Computed values

Al9MgNi (P6_3/mmc) by r2SCAN -> plasma frequency 5.16 eV, Fermi velocity v_F (rms) 7.63 ×10⁵ m/s, product of resistivity and mean free path 15.1 ×10⁻¹⁶ Ω m², minimum unscreened plasma frequency 5.04 eV, Drude plasma energy (maximum over directions) 5.39 eV, ρ × λ (best axis) 14.1 ×10⁻¹⁶ Ω m²
Ca2PuSrTe4 (P2/m) by r²SCAN+rVV10 -> plasma frequency 1.40 eV, Fermi velocity v_F (rms) 3.23 ×10⁵ m/s, product of resistivity and mean free path 93.1 ×10⁻¹⁶ Ω m², minimum unscreened plasma frequency 1.31 eV, Drude plasma energy (maximum over directions) 1.48 eV, ρ × λ (best axis) 82.4 ×10⁻¹⁶ Ω m²
Y8As3PS4 (R-3m) by r2SCAN -> plasma frequency 4.60 eV, Fermi velocity v_F (rms) 7.86 ×10⁵ m/s, product of resistivity and mean free path 19.0 ×10⁻¹⁶ Ω m², minimum unscreened plasma frequency 4.53 eV, Drude plasma energy (maximum over directions) 4.74 eV, ρ × λ (best axis) 18.1 ×10⁻¹⁶ Ω m²
NbTi (Pmma) by r2SCAN -> plasma frequency 3.80 eV, Fermi velocity v_F (rms) 2.62 ×10⁵ m/s, product of resistivity and mean free path 9.80 ×10⁻¹⁶ Ω m², minimum unscreened plasma frequency 2.20 eV, Drude plasma energy (maximum over directions) 4.39 eV, ρ × λ (best axis) 7.26 ×10⁻¹⁶ Ω m²
AcPaPt2Ge2 (P-3m1) by r2SCAN -> plasma frequency 0.55 eV, Fermi velocity v_F (rms) 1.62 ×10⁵ m/s, product of resistivity and mean free path 294 ×10⁻¹⁶ Ω m², minimum unscreened plasma frequency 0.49 eV, Drude plasma energy (maximum over directions) 0.57 eV, ρ × λ (best axis) 253 ×10⁻¹⁶ Ω m²
Li2Te3U (C2/m) by r²SCAN+rVV10 -> plasma frequency 0.42 eV, Fermi velocity v_F (rms) 1.20 ×10⁵ m/s, product of resistivity and mean free path 360 ×10⁻¹⁶ Ω m², minimum unscreened plasma frequency 0.24 eV, Drude plasma energy (maximum over directions) 0.58 eV, ρ × λ (best axis) 209 ×10⁻¹⁶ Ω m²
Sr2Rh4AgSb3 (P-4m2) by r2SCAN -> plasma frequency 3.27 eV, Fermi velocity v_F (rms) 3.70 ×10⁵ m/s, product of resistivity and mean free path 18.5 ×10⁻¹⁶ Ω m², minimum unscreened plasma frequency 2.82 eV, Drude plasma energy (maximum over directions) 3.47 eV, ρ × λ (best axis) 16.4 ×10⁻¹⁶ Ω m²
In5Sr3 (Cmcm) by r2SCAN -> plasma frequency 2.51 eV, Fermi velocity v_F (rms) 5.15 ×10⁵ m/s, product of resistivity and mean free path 41.6 ×10⁻¹⁶ Ω m², minimum unscreened plasma frequency 1.81 eV, Drude plasma energy (maximum over directions) 3.36 eV, ρ × λ (best axis) 23.2 ×10⁻¹⁶ Ω m²
AgAl12Zn7 (R-3) by r2SCAN -> plasma frequency 6.95 eV, Fermi velocity v_F (rms) 9.01 ×10⁵ m/s, product of resistivity and mean free path 9.83 ×10⁻¹⁶ Ω m², minimum unscreened plasma frequency 6.37 eV, Drude plasma energy (maximum over directions) 7.23 eV, ρ × λ (best axis) 9.32 ×10⁻¹⁶ Ω m²
Pt4Si12Sr (Im-3) by r2SCAN -> plasma frequency 3.87 eV, Fermi velocity v_F (rms) 4.33 ×10⁵ m/s, product of resistivity and mean free path 15.4 ×10⁻¹⁶ Ω m²
Ge2IrSc6 (P-62m) by r2SCAN -> plasma frequency 1.87 eV, Fermi velocity v_F (rms) 2.01 ×10⁵ m/s, product of resistivity and mean free path 31.9 ×10⁻¹⁶ Ω m², minimum unscreened plasma frequency 1.45 eV, Drude plasma energy (maximum over directions) 2.50 eV, ρ × λ (best axis) 19.2 ×10⁻¹⁶ Ω m²
AuNi3Sc4 (R-3m) by r2SCAN -> plasma frequency 5.53 eV, Fermi velocity v_F (rms) 5.45 ×10⁵ m/s, product of resistivity and mean free path 9.17 ×10⁻¹⁶ Ω m², minimum unscreened plasma frequency 5.48 eV, Drude plasma energy (maximum over directions) 5.56 eV, ρ × λ (best axis) 9.06 ×10⁻¹⁶ Ω m²